First-principles data

| Crystal | Case | Method | Remark | Enthalpy of reaction at 298 K [eV] |
|---|---|---|---|---|
| the reaction Sc(MeCp)3(g) + SiH3CH3(g) → ScSi(s) + 3 cyclo[C(CH2)CHCHCHCH](g) + 5/2 H2(g) + CH4(g) | - | ωB97M-V with measured sublimation enthalpies and rev-vdW-DF2's formation energy of the solid | this method missed its lab check | 5.18 |
| Pt(PF3)4 (g) + 4 H2O2 (g) = Pt (s) + 4 POF3 (g) + 4 H2O (g) | - | ωB97M(2) with measured sublimation enthalpies | the same calculation in ωB97M-V missed its lab check | -14.49 |
| reaction MoCl5(g) + 13/6 SiH3CH3(g) → MoSi2(s) + 1/6 SiCl3CH3(g) + 2 CH4(g) + 9/2 HCl(g) | - | ωB97M-V with measured sublimation enthalpies and rev-vdW-DF2's formation energy of the solid | this method missed its lab check | -3.64 |
| reaction 2 Al(CH3CH(CH2)CH3)3(g) + 1/2 [Cu(iPr-amd)]2(g) → CuAl(s) + Al(CH3CH(CH2)CH3)2(iPr-amd)(g) + 4 CH3C(CH2)CH3(g) + 2 H2(g) | iPr-amd: N,N'-diisopropylacetamidinate | ωB97M-V with measured sublimation enthalpies and rev-vdW-DF2's formation energy of the solid | this method missed its lab check | 0.20 |
| reaction Sc(MeCp)3(g) + 3 Al(CH3)3(g) → Al3Sc(s) + 9/2 cyclo[C(CH2)CHCHCHCH](g) + 21/2 H2(g) | - | CCSD(T) with measured sublimation enthalpies and rev-vdW-DF2's formation energy of the solid | - | 10.58 |
| the reaction MoCp2Cl2(g) + 2 chd(g) → Mo(s) + 2 C6H6(g) + 2 CpH(g) + 2 HCl(g) | chd: 1,3-cyclohexadiene | ωB97M(2) with measured sublimation enthalpies | the same calculation in ωB97M-V missed its lab check | 0.70 |
| the reaction Cu(dmap)2(g) + [Al(N(CH3)2)3]2(g) + 3 H2(g) → CuAl2(s) + Hdmap(g) + CH3N(CH3)CH2C(CH3)O(g) + 6 HN(CH3)2(g) | Hdmap: 1-dimethylamino-2-propanol, dmap: 1-dimethylamino-2-propoxide | ωB97M-V with measured sublimation enthalpies and rev-vdW-DF2's formation energy of the solid | this method missed its lab check | 3.19 |
| the reaction Ir(acac)3(g) + 18 HCOOH(g) → Ir(s) + 33 CO(g) + 39/2 H2(g) + 9 H2O(g) | acac: acetylacetonate | ωB97M-V with measured sublimation enthalpies | this method missed its lab check | 23.15 |
| reaction Ni(Me-amd)2(g) + 3/5 Si2H6(g) → Ni(s) + 6/5 [CH3][N]1[SiH]2[N]([CH3])[C]12[CH3](g) + 4/5 C2H6(g) + 8/5 CH2NH(g) | Me-amd: N,N'-dimethylacetamidinate | ωB97M-V with measured sublimation enthalpies | this method missed its lab check | 0.01 |
| reaction Co(Me-amd)2(g) + 7/4 BH3(g) → Co(s) + 7/4 BH2N(C(CH3)(NCH3))(CH3)(g) + 1/4 N2(g) + CH4(g) | Me-amd: N,N'-dimethylacetamidinate | ωB97M-V with measured sublimation enthalpies | this method missed its lab check | -4.50 |
| the reaction Ti(CH3)2Cp2(g) + 16 H2(g) → Ti(s) + 12 CH4(g) | - | ωB97M(2) with measured sublimation enthalpies | the same calculation in ωB97M-V missed its lab check | -10.41 |
| reaction Al(C2H5)3(g) + NiCp(NO)(g) → NiAl(s) + 5 C2H4(g) + CO(g) + 1/2 N2(g) | - | ωB97M-V with measured sublimation enthalpies and rev-vdW-DF2's formation energy of the solid | this method missed its lab check | -1.70 |